r2SCAN+rVV10 predicts that a-SbTeS (atomic ratio Sb:Te:S = 33:31:36) (remark: a learned potential made the glass) has a mass per unit volume of 4.902 g/cm^3, an elastic modulus (E) of 20.7 GPa, a mean nearest-neighbour bond distance of 2.652 angstrom and an energy of formation ΔEf of -0.0964 eV per atom.

r2SCAN with HSE06's shift gives amorphous Si85O10N5 at 2.353 g/cm³ (remark: a learned potential made the glass; this method failed a lab check: refractive index) a refractive index at 633 nm of 3.973.

r2SCAN with HSE06's shift gives a-Ta16.2Zr8.9Bi6.7O68.3 (remark: a learned potential made the glass) a calculated Tauc bandgap Eg of 4.39 eV and a refractive index at 633 nm of 2.188.

r2SCAN with HSE06's shift predicts that amorphous Al64Y19La17 oxide (remark: a learned potential made the glass) has a refractive index at 633 nm of 1.803.